First-principles data

Q: What does DFT (r2SCAN) give for the N-H pair (Nᵢ–Hᵢ) in monoclinic hafnium oxide (charge +2, C1 symmetry, local vibrational mode: the 3rd highest of 4, a bend or wag of H across its bond to N) (remark: the structure may be metastable in r2SCAN)?
A: The ω_harm is 1339 cm⁻¹, the harmonic wavenumber after ¹⁴N → ¹⁵N isotopic substitution at the defect N atom is 1336 cm⁻¹ and the harmonic wavenumber after ¹⁶O → ¹⁸O isotopic substitution of one oxygen atom 1.44 Å from the defect's nitrogen is 1336 cm⁻¹.

Q: What does HSE06 at r2SCAN's lattice give for the Hf-C pair (HfGa–CO) in beta-gallium oxide (space group C2/m, #12) (charge -1, at a 6-fold site of Ga and a 4-fold site of O, C1 symmetry, local vibrational mode: the only one, mainly a stretch of Ga-C) (remark: its lab check passed, but had no case like this)?
A: The ω_harm is 926 cm⁻¹.